r2SCAN gives a Mn interstitial defect in c-boron nitride a Bader charge of the Mn atom in charge state +2 of 0.85 e, a Bader charge of the Mn atom in charge state +1 of 0.56 e, a Bader charge of the Mn atom in charge state 0 of 0.53 e and a Bader charge of the Mn atom in charge state -1 of 0.66 e.